Computed values

HfO₂(001) (baddeleyite structure) with a W(110) overlayer; r2SCAN+rVV10; interfacial distance: 1.47 Å
SnO₂(101) (rutile type) with a Pd(001) overlayer; r2SCAN+rVV10; interfacial distance: 1.66 Å
TiO2-ended BaTiO₃(001) (cubic perovskite type) with a Pd(111) overlayer; r2SCAN+rVV10; interfacial distance: 2.21 Å
ZrO₂(001) (tetragonal zirconia structure) with a RuAl(110) overlayer; r2SCAN+rVV10; interfacial distance: 1.64 Å
AlF₃(101̄0) (rhombohedral trifluoride type) with a CuZn(110) overlayer; r2SCAN+rVV10; interfacial distance: 2.57 Å
Sb₂O₃(100) (valentinite type) with an Au(111) overlayer; r2SCAN+rVV10; interfacial distance: 2.42 Å
KBr(001) (rock salt type) with a Ca(001) overlayer; r2SCAN+rVV10; interfacial distance: 3.36 Å
Hf-ended SrHfO₃(101) (orthorhombic perovskite type) with a RuAl(110) overlayer; r2SCAN+rVV10; interfacial distance: 2.05 Å
NbN(110) (rock salt type) with an Ag(111) overlayer; r2SCAN+rVV10; interfacial distance: 2.38 Å
Al₂O₃(0001) (corundum structure) with a Cu(111) overlayer; r2SCAN+rVV10; interfacial distance: 2.06 Å
In(101) on TiO2(110) (brookite structure); r2SCAN+rVV10; interfacial distance: 2.20 Å
Al₂O₃(100) (β-gallia structure) with a Pd(111) overlayer; r2SCAN+rVV10; interfacial distance: 2.49 Å
In₂O₃(110) (bixbyite structure) with a Mo(110) overlayer; r2SCAN+rVV10; interfacial distance: 1.23 Å
Pt(001) on TeO2(100) (paratellurite structure); r2SCAN+rVV10; interfacial distance: 1.95 Å
Al₂O₃(011̄2) (corundum structure) with a TiAl(101) overlayer; r2SCAN+rVV10; interfacial distance: 1.82 Å
Li₂O(111) (antifluorite type) with an Ir(111) overlayer; r2SCAN+rVV10; interfacial distance: 2.50 Å
Na₂O(110) (antifluorite type) with a Cu(111) overlayer; r2SCAN+rVV10; interfacial distance: 2.38 Å
SrF₂(111) (fluorite type) with a Ta(110) overlayer; r2SCAN+rVV10; interfacial distance: 2.30 Å
TiO₂(101) (anatase structure) with a TiN(001) overlayer; r2SCAN+rVV10; interfacial distance: 1.97 Å
LiNbO₃(112̄0) (lithium niobate type) with a Cu₃Au(111) overlayer; r2SCAN+rVV10; interfacial distance: 1.89 Å
Zr-ended SrZrO₃(101) (orthorhombic perovskite type) with an Ir(111) overlayer; r2SCAN+rVV10; interfacial distance: 2.15 Å
ZnTiO₃(0001) (ilmenite type) with a Pt₃Sn(111) overlayer; r2SCAN+rVV10; interfacial distance: 1.93 Å
CaO(001) (rock salt type) with an In(101) overlayer; r2SCAN+rVV10; interfacial distance: 2.78 Å
HfO₂(111) (baddeleyite structure) with an Ir(111) overlayer; r2SCAN+rVV10; interfacial distance: 1.76 Å
Ag(111) on LaAlO3(10−10) (rhombohedral perovskite structure); r2SCAN+rVV10; interfacial distance: 2.09 Å
YTaO₄(010) (M′-fergusonite type) with a Cr(110) overlayer; r2SCAN+rVV10; interfacial distance: 1.46 Å
HfSiO₄(100) (zircon type) with a Pb(111) overlayer; r2SCAN+rVV10; interfacial distance: 2.41 Å
BiOCl(001) (matlockite type) with a Ni(111) overlayer; r2SCAN+rVV10; interfacial distance: 2.36 Å
Pb(001) on TaN(110) (rock salt structure); r2SCAN+rVV10; interfacial distance: 2.41 Å
TiO₂(001) (anatase structure) with a Ni(111) overlayer; r2SCAN+rVV10; interfacial distance: 1.71 Å
Au(111) on ZrSiO4(100) (zircon structure); r2SCAN+rVV10; interfacial distance: 2.30 Å
Sn(100) on HfO2(111) (baddeleyite structure); r2SCAN+rVV10; interfacial distance: 2.28 Å